## GePtSc2 in P21/m, #11
r²SCAN results
shear modulus μ: 56 GPa
Young's modulus: 144 GPa

## ZrTi2PdO in I4/mcm
r²SCAN results
shear modulus μ: 63 GPa
Young's modulus: 169 GPa

## Ca2P2Se6 in R-3
r2SCAN+rVV10 results
shear modulus μ: 14 GPa
Young's modulus: 36 GPa

## Fe5O16P4 in P-1, #2
r2SCAN+U results
shear modulus μ: 41 GPa
Young's modulus: 103 GPa

## MgNi2O3 in Immm, #71
r²SCAN results
shear modulus μ: 113 GPa
Young's modulus: 286 GPa

## MgTc in Pm-3m
r2SCAN+rVV10 results
shear modulus μ: 51 GPa
Young's modulus: 132 GPa

## Co3Cr4O24P6 in P-1, #2
r2SCAN+rVV10 results
shear modulus μ: 73 GPa
Young's modulus: 189 GPa

## In2NSc6 in Fm-3m, #225
r²SCAN results
shear modulus μ: 43 GPa
Young's modulus: 110 GPa

## InNSm3 in Pm-3m, #221
r²SCAN results
shear modulus μ: 62 GPa
Young's modulus: 150 GPa

## Y5Zn2 in C2/c, #15
r²SCAN results
shear modulus μ: 15 GPa
Young's modulus: 40 GPa

## BeHg3Se4 in I-42m, #121
r2SCAN+rVV10 results
shear modulus μ: 19 GPa
Young's modulus: 50 GPa

## Ti7Sn3H2 in Cmmm
GGA-PBEsol results
shear modulus μ: 55 GPa
Young's modulus: 144 GPa

## AgCuGeHgTe4 in I-4, #82
r2SCAN+rVV10 results
shear modulus μ: 17 GPa
Young's modulus: 47 GPa

## Nb3Ge2 in P4/mbm
r2SCAN+rVV10 results
shear modulus μ: 99 GPa
Young's modulus: 254 GPa

## Co2Er3Ge4 in C2/m, #12
r²SCAN results
shear modulus μ: 62 GPa
Young's modulus: 155 GPa

## BeS2Zn in R3m, #160
r²SCAN results
shear modulus μ: 47 GPa
Young's modulus: 119 GPa

## Ti3C2P in P63/mmc
r²SCAN results
shear modulus μ: 147 GPa
Young's modulus: 359 GPa

## ordered ZnTe0.5S0.5 in R3m, #160
r2SCAN+rVV10 results
shear modulus μ: 29 GPa
Young's modulus: 75 GPa

## GaHo4S3 in Pm-3m, #221
r²SCAN results
shear modulus μ: 59 GPa
Young's modulus: 146 GPa

## Mn2O4Si olivine
r2SCAN+U results
shear modulus μ: 53 GPa
Young's modulus: 140 GPa
observed: shear modulus = 54 GPa (olivine, single crystal, 298 K, isotropic average)

## Ba2S4Th in Pbam, #55
r2SCAN+rVV10 results
shear modulus μ: 24 GPa
Young's modulus: 62 GPa

## FeV2O6 in C2/m
r2SCAN+U results
shear modulus μ: 38 GPa
Young's modulus: 93 GPa

## InPSZn in R3m, #160
r²SCAN results
shear modulus μ: 32 GPa
Young's modulus: 84 GPa

## AlCr3Li4O8 in P2/m, #10
r2SCAN+U results
shear modulus μ: 94 GPa
Young's modulus: 232 GPa

## BiS3Sc in R3c, #161
r²SCAN results
shear modulus μ: 26 GPa
Young's modulus: 69 GPa

## CSi3Ti5 in P63/mcm, #193
r²SCAN results
shear modulus μ: 120 GPa
Young's modulus: 288 GPa

## BiBrSbSe in R-3m, #166
r²SCAN results
shear modulus μ: 9 GPa
Young's modulus: 23 GPa

## AlCa3Ni3 in Cmcm, #63
r²SCAN results
shear modulus μ: 29 GPa
Young's modulus: 75 GPa

## Mn7PtN2 in P4/mmm
r²SCAN results
shear modulus μ: 87 GPa
Young's modulus: 212 GPa

## C2GaMo5 in Immm, #71
r²SCAN results
shear modulus μ: 116 GPa
Young's modulus: 305 GPa

## Li2O4W in Fd-3m, #227
r2SCAN+U results
shear modulus μ: 39 GPa
Young's modulus: 99 GPa

## ordered Zr0.25Ti0.75Al in P4/mmm, #123
r²SCAN results
shear modulus μ: 69 GPa
Young's modulus: 172 GPa